Computed values

Formula & Space group & Functional & Result \\
\hline
monoclinic ZnBeSe2 (zinc beryllium selenide) & Cm, No. 8 & DFT-r2SCAN & electron effective mass me* at 3° from c 0.21 m_e; electron mass parallel to the b-axis 0.22 m_e; electron effective mass m* along a direction tilted 3° from the reciprocal axis a* 0.24 m_e \\
monoclinic Ga-Sn compound GaSn2 & C2/m, No. 12 & DFT-r2SCAN & minimum Ga–Sn interatomic distance 2.93 Å \\